{"compound": "reaction HI* + Cl* → HCl* + I* on W(110)", "method": "r2SCAN+rVV10//rev-vdW-DF2", "remark": "not checked against measurements", "energy change of the surface reaction, each species adsorbed on its own [eV]": -0.02}